Simulation summary

We ran RPBE on the (11-20) rhombohedral TiV<sub>2</sub>Ru<sub>5</sub>Ge<sub>2</sub> surface in R3m and found that its adsorption energy of whole N2 in RPBE is -0.64 eV.